{"compound": "GaNi2Mg", "space_group": "No. 225", "system": "(110) face, 4.1 Å thick film", "method": "PBEsol", "calculated band-gap energy [eV]": 0.0}
{"compound": "rock-salt MgSe", "space_group": "No. 225", "system": "(110) face, 9.7 Å thick film", "method": "HSE06@PBE", "calculated band-gap energy [eV]": 1.6, "lab value": "bulk MgSe (zincblende, F-43m): band gap 4.0 eV"}
{"compound": "wurtzite MgTe", "system": "(10-10) face, 16.0 Å thick film", "method": "HSE06@PBE", "calculated band-gap energy [eV]": 3.2, "lab value": "bulk MgTe (β, wurtzite, P63mc): band gap 3.49 eV (direct)"}
{"compound": "ordered Ta0.5Nb0.5P", "space_group": "No. 44", "system": "(100) face, 8.3 Å thick film", "method": "PBEsol", "calculated band-gap energy [eV]": 0.0}
{"compound": "rock-salt InP", "space_group": "Fm-3m", "system": "(001) surface, 13.8 Å film", "method": "LDA", "calculated band-gap energy [eV]": 0.0, "lab value": "bulk InP (zincblende, F-43m): band gap 1.34 eV (300 K, direct)"}
{"compound": "Ni3CoSi4", "system": "(100)-oriented slab, thickness ≈ 8 Å, indices referred to the ordered cell", "method": "LDA", "calculated band-gap energy [eV]": 0.0}
{"compound": "K3SbS4", "space_group": "No. 36", "method": "PBE0", "calculated band-gap energy [eV]": 4.0}
{"compound": "CrSe", "space_group": "P63/mmc", "system": "(11-20) surface, 5.5 Å film", "method": "PBE", "remark": "not the ground state", "calculated band-gap energy [eV]": 0.0}
{"compound": "ordered Mg0.6Zn0.4O", "space_group": "No. 12", "system": "(100) face, 17.1 Å thick film", "method": "LDA", "remark": "doubtful: the gap is so narrow that the bands may be crossed or inverted", "calculated band-gap energy [eV]": 0.1}
{"compound": "Ge4Si3C", "space_group": "No. 156", "system": "(11-20) face, 5.6 Å thick film", "method": "LDA", "calculated band-gap energy [eV]": 0.0}
{"compound": "BiSb5Te9", "space_group": "No. 8", "method": "LDA", "remark": "doubtful: the gap is so narrow that the bands may be crossed or inverted", "calculated band-gap energy [eV]": 0.1}
{"compound": "ordered Hf0.5Zr0.5O2", "space_group": "No. 59", "system": "(100) face, 5.4 Å thick film", "method": "PBE", "calculated band-gap energy [eV]": 2.6}